Simulation summary

decomposition of surface-bound POF3 to surface-bound PF3 and oxygen adatom on Ru(0001)
functional: harmonic transition-state theory on r²SCAN+rVV10//rev-vdW-DF2
remark: the same calculation in rev-vdW-DF2 missed its lab check on barriers
base-10 logarithm of the forward reaction rate constant in s⁻¹ at 200 °C: 12.5
base-10 logarithm of the forward reaction rate constant in s⁻¹ at 300 °C: 12.5
base-10 logarithm of the forward reaction rate constant in s⁻¹ at 400 °C: 12.5
log10 of the reverse rate coefficient in s⁻¹ per surface site at 300 °C, for unit coverages of the reacting species: 1.4
log10 of the reactive uptake coefficient per gas-surface collision at T = 300 °C: 0.0

hydrogen abstraction from N2H4* by acac*, yielding NH2NH* and Hacac*, on Mo(110), Hacac: acetylacetone (enol), acac: acetylacetonate
functional: harmonic transition-state theory on r²SCAN+rVV10//rev-vdW-DF2
remark: the same calculation in rev-vdW-DF2 missed its lab check on barriers; a lower minimum lies just before the saddle
log10 of the forward rate constant in site⁻¹ s⁻¹ at 200 °C and unit coverages: 4.1
log10 of the forward rate constant in site⁻¹ s⁻¹ at 300 °C and unit coverages: 5.5
log10 of the forward rate constant in site⁻¹ s⁻¹ at 400 °C and unit coverages: 6.5

the reaction Mo((CH3)3CN)2(N(CH3)2)2* + H* → Mo((CH3)3CN)2(N(CH3)2)* + HN(CH3)2* on Si-terminated tetragonal MoSi2(112)
functional: harmonic transition-state theory on rev-vdW-DF2
remark: this method missed its lab check on barriers; the barrier may be far too high, as the path may not begin at the reactant's lowest pose
log10 of the forward rate constant in site⁻¹ s⁻¹ at 200 °C and unit coverages: -2.4
log10 of the forward rate constant in site⁻¹ s⁻¹ at 300 °C and unit coverages: 0.4
log10 of the forward rate constant in site⁻¹ s⁻¹ at 400 °C and unit coverages: 2.4
log10 of the reverse rate coefficient in s⁻¹ per surface site at 300 °C, for unit coverages of the reacting species: -8.7

surface reaction RhCl2(ads) + H(ads) → RhCl(ads) + HCl(ads) on Rh(111)
functional: harmonic transition-state theory on r²SCAN+rVV10//rev-vdW-DF2
remark: the same calculation in rev-vdW-DF2 missed its lab check on barriers; only an estimate, as no saddle converged; the slab's lower magnetic state isn't used
log10 of the forward rate constant in site⁻¹ s⁻¹ at 200 °C and unit coverages: -7.0
log10 of the forward rate constant in site⁻¹ s⁻¹ at 300 °C and unit coverages: -3.2
log10 of the forward rate constant in site⁻¹ s⁻¹ at 400 °C and unit coverages: -0.6
log10 of the reverse rate coefficient in s⁻¹ per surface site at 300 °C, for unit coverages of the reacting species: 11.6

decomposition of surface-bound CH2CO to surface-bound CH2C and oxygen adatom on Ir(111)
functional: harmonic transition-state theory on optB88-vdW//rev-vdW-DF2
remark: the same calculation in rev-vdW-DF2 missed its lab check on barriers
base-10 logarithm of the forward reaction rate constant in s⁻¹ at 200 °C: -1.0
base-10 logarithm of the forward reaction rate constant in s⁻¹ at 300 °C: 1.5
base-10 logarithm of the forward reaction rate constant in s⁻¹ at 400 °C: 3.2
log10 of the reverse rate coefficient in s⁻¹ per surface site at 300 °C, for unit coverages of the reacting species: -0.4
log10 of the reactive uptake coefficient per gas-surface collision at T = 300 °C: -2.0

the reaction cyclo[CH2CH2CH2CH2CH]* → cyclo[CH2CH2CH2CHCH]* + H* on Al-terminated RuAl(100)
functional: harmonic transition-state theory on rev-vdW-DF2
remark: this method missed its lab check on barriers
base-10 logarithm of the forward reaction rate constant in s⁻¹ at 200 °C: 2.9
base-10 logarithm of the forward reaction rate constant in s⁻¹ at 300 °C: 4.7
base-10 logarithm of the forward reaction rate constant in s⁻¹ at 400 °C: 6.0
log10 of the reverse rate coefficient in s⁻¹ per surface site at 300 °C, for unit coverages of the reacting species: 6.8

SiClF* → SiCl* + F* on the Si-terminated CoSi2(111) surface
functional: harmonic transition-state theory on r²SCAN+rVV10//rev-vdW-DF2
remark: the same calculation in rev-vdW-DF2 missed its lab check on barriers
base-10 logarithm of the forward reaction rate constant in s⁻¹ at 200 °C: 2.2
base-10 logarithm of the forward reaction rate constant in s⁻¹ at 300 °C: 4.1
base-10 logarithm of the forward reaction rate constant in s⁻¹ at 400 °C: 5.4
log10 of the reverse rate coefficient in s⁻¹ per surface site at 300 °C, for unit coverages of the reacting species: 4.4

the reaction Ni(acac)2* → Ni(acac)* + acac* on Al/Ni-terminated NiAl(110) precovered with 2.4 CH3 per nm², 1.64 nm² cell, acac: acetylacetonate
functional: harmonic transition-state theory on r²SCAN+rVV10//rev-vdW-DF2
remark: the same calculation in rev-vdW-DF2 missed its lab check on clean surfaces' barriers; only an estimate, as no saddle converged; may be too fast, as any rise to the separated fragments isn't counted
base-10 logarithm of the forward reaction rate constant in s⁻¹ at 200 °C: 4.3
base-10 logarithm of the forward reaction rate constant in s⁻¹ at 300 °C: 5.7
base-10 logarithm of the forward reaction rate constant in s⁻¹ at 400 °C: 6.7

dissociation of adsorbed MoOBr4 into adsorbed MoBr4 and O on Mo/N-terminated β-Mo2N(001)
functional: harmonic transition-state theory on RPBE//rev-vdW-DF2
remark: the path may rise further; a much lower path may exist; only an estimate, as no saddle converged; further bonds break past the saddle
base-10 logarithm of the forward reaction rate constant in s⁻¹ at 200 °C: -6.5
base-10 logarithm of the forward reaction rate constant in s⁻¹ at 300 °C: -3.1
base-10 logarithm of the forward reaction rate constant in s⁻¹ at 400 °C: -0.8
log10 of the reverse rate coefficient in s⁻¹ per surface site at 300 °C, for unit coverages of the reacting species: -4.4
log10 of the reactive uptake coefficient per gas-surface collision at T = 300 °C: 0.0

Al(CH3)3I* → Al(CH3)3* + I* on Al/Sc-terminated Al3Sc(111)
functional: harmonic transition-state theory on r²SCAN+rVV10//rev-vdW-DF2
remark: the same calculation in rev-vdW-DF2 missed its lab check on barriers; an adsorbate has partly split
base-10 logarithm of the forward reaction rate constant in s⁻¹ at 200 °C: 11.1
base-10 logarithm of the forward reaction rate constant in s⁻¹ at 300 °C: 11.2
base-10 logarithm of the forward reaction rate constant in s⁻¹ at 400 °C: 11.3

reaction CH3C* → CH3* + C* on N-terminated ε-TaN(10-11)
functional: harmonic transition-state theory on RPBE//rev-vdW-DF2
base-10 logarithm of the forward reaction rate constant in s⁻¹ at 200 °C: -5.9
base-10 logarithm of the forward reaction rate constant in s⁻¹ at 300 °C: -2.6
base-10 logarithm of the forward reaction rate constant in s⁻¹ at 400 °C: -0.3
log10 of the reverse rate coefficient in s⁻¹ per surface site at 300 °C, for unit coverages of the reacting species: 2.0

CH2N(CH2)NH2(a) → CH2NCH2(a) + NH2(a) on the copper (111) surface
functional: harmonic transition-state theory on RPBE//rev-vdW-DF2
base-10 logarithm of the forward reaction rate constant in s⁻¹ at 200 °C: 7.3
base-10 logarithm of the forward reaction rate constant in s⁻¹ at 300 °C: 8.6
base-10 logarithm of the forward reaction rate constant in s⁻¹ at 400 °C: 9.5
log10 of the reverse rate coefficient in s⁻¹ per surface site at 300 °C, for unit coverages of the reacting species: 0.6